DFT results

GaBP2 (No. 115), +1.6% [100] uniaxial strain / DFT-PBEsol / calculated E_g (direct) 0.496 eV
LaScInN3 (No. 10), constrained to the YScInN3 lattice / DFT-HSE06 / calculated E_g (direct) 1.130 eV
Al4AsSbBi2 (No. 10), pressurized to 0.5 GPa / DFT-HSE06 / calculated band-gap energy 0.00 eV
L10 VPt / MS2 / formation energy -0.62 eV atom⁻¹
Sc2ZrIn (No. 123), -2% (001) biaxial strain / PET-OMAD-S (machine-learned potential) (remark: doubtful: it relaxed to a cell whose proportions differ from the given one's by over 8%; without LO-TO splitting) / ω_max(Γ) 176 1/cm
ScPdGa5 (No. 123) / DFT-PBEsol / mean atomic volume 16.9 A^3/atom
CsAg2RhCl6 (No. 148) / DFT-PBEsol / static ε_r 6.4
InGa2AlP4 (No. 111) / DFT-r2SCAN (remark: without LO-TO splitting) / ω_max(Γ) 422 1/cm